Task: estimate the DFT (r2SCAN) result for OsU (space group #199).
Answer: K<sub>0</sub> 240 GPa

Q: What does r2SCAN+rVV10 give for HgTl<sub>4</sub>SeS<sub>2</sub> (space group #72)?
A: The K<sub>0</sub> is 31 GPa.

Task: estimate the DFT (r2SCAN) result for Os<sub>2</sub>U<sub>2</sub>C (space group #123) (no spin).
Answer: K<sub>0</sub> 223 GPa

Task: estimate the DFT (r2SCAN) result for HgNa<sub>2</sub>S<sub>2</sub> (space group #12).
Answer: K<sub>0</sub> 20 GPa

Task: estimate the DFT (r2SCAN) result for Be<sub>4</sub>Sc<sub>9</sub>Si<sub>8</sub>Te<sub>3</sub> (space group #189).
Answer: K<sub>0</sub> 96 GPa

Task: estimate the DFT (r2SCAN) result for Mn<sub>2</sub>VTa (space group #225).
Answer: K<sub>0</sub> 253 GPa

Q: What does DFT (r2SCAN) give for famatinite Cu<sub>3</sub>SbS<sub>4</sub>?
A: The K<sub>0</sub> is 77 GPa.

Q: What does DFT (r2SCAN) give for Ni<sub>3</sub>Mo<sub>3</sub>BP<sub>2</sub> (space group #189)?
A: The K<sub>0</sub> is 269 GPa.

Q: What does DFT (r2SCAN) give for Os<sub>3</sub>Nd<sub>2</sub>Si<sub>3</sub> (space group #129) (no spin)?
A: The K<sub>0</sub> is 110 GPa.

Task: estimate the DFT (PBE) result for ReP<sub>2</sub> (space group #58).
Answer: K<sub>0</sub> 191 GPa

Task: estimate the DFT (r2SCAN) result for CaGdCu2Ge2 (space group P-3m1).
Answer: K<sub>0</sub> 74 GPa

Q: What does r2SCAN+rVV10 give for KAlS<sub>2</sub>O<sub>8</sub> (space group #147)?
A: The K<sub>0</sub> is 36 GPa.

Task: estimate the DFT (PBE) result for WHoB<sub>4</sub> (space group #65).
Answer: K<sub>0</sub> 226 GPa

Task: estimate the DFT (r2SCAN) result for OsSbTe (space group #14).
Answer: K<sub>0</sub> 127 GPa

Task: estimate the DFT (r2SCAN) result for MoTi<sub>4</sub>Si<sub>2</sub>B (space group #69).
Answer: K<sub>0</sub> 169 GPa

Q: What does r2SCAN+rVV10 give for VMoSeS3 (space group P3m1, No. 156)?
A: The K<sub>0</sub> is 52 GPa.

Task: estimate the r2SCAN+rVV10 result for TlCsCl<sub>3</sub> (space group #225).
Answer: K<sub>0</sub> 23 GPa

Q: What does DFT (PBE) give for Zr4NbGa3 (space group I4/mcm)?
A: The K<sub>0</sub> is 119 GPa.

Task: estimate the r2SCAN+rVV10 result for V<sub>2</sub>CdO<sub>5</sub>Cl<sub>2</sub> (space group #11).
Answer: K<sub>0</sub> 30 GPa

Q: What does DFT (r2SCAN) give for HfTiN2 (space group P4/nmm)?
A: The K<sub>0</sub> is 268 GPa.

Task: estimate the DFT (PBE) result for InAu<sub>2</sub>Mg (space group #225).
Answer: K<sub>0</sub> 84 GPa

Q: What does DFT (PBE) give for Ti<sub>3</sub>B<sub>2</sub>N<sub>2</sub> (space group #166)?
A: The K<sub>0</sub> is 265 GPa.

Q: What does DFT (r2SCAN) give for Ti<sub>2</sub>SiP (space group #11)?
A: The K<sub>0</sub> is 141 GPa.

Q: What does DFT (r2SCAN) give for ordered Ba<sub>0.45</sub>Sr<sub>0.55</sub>O (space group #123)?
A: The K<sub>0</sub> is 82 GPa.